Calculated properties

monoclinic AuAg2F3 [#12] / DFT (r2SCAN) / computed band gap with spin-orbit coupling 0.00 eV
tetragonal PtFr4O4 [#87] / r2SCAN+rVV10 / computed band gap with spin-orbit coupling 0.00 eV